First-principles data

5-atom rhenium nucleus on clean θ-TaN(0001) (Ta-terminated), lowest flat-lying form
functional: GGA-PBEsol
shortest Re-Re distance in the cluster: 2.44 Å
closest contact with a surface Ta atom: 2.49 Å
sum of the Bader charges of the cluster atoms: -2.66 e
Σm_Hirshfeld over the cluster atoms (spin only): 0.0 Bohr magnetons
cluster–substrate binding energy excluding the relaxation of the detached cluster (positive = bound): 23.04 eV

Re_4 cluster adsorbed on Ag(111), lowest flat-lying form
functional: r2SCAN+rVV10
shortest Re-Re distance in the cluster: 2.30 Å
closest contact with a surface Ag atom: 2.74 Å
sum of the Bader charges of the cluster atoms: 0.36 e
Σm_Hirshfeld over the cluster atoms (spin only): 2.5 Bohr magnetons
cluster–substrate binding energy excluding the relaxation of the detached cluster (positive = bound): 7.24 eV

2-atom rhenium nucleus on the surface of monolayer WS$_2$, lowest heaped or upright form
functional: r2SCAN+rVV10
shortest Re-Re distance in the cluster: 2.17 Å
closest contact with a surface S atom: 2.32 Å
sum of the Bader charges of the cluster atoms: 0.53 e
Σm_Hirshfeld over the cluster atoms (spin only): 2.1 Bohr magnetons
cluster–substrate binding energy excluding the relaxation of the detached cluster (positive = bound): 2.69 eV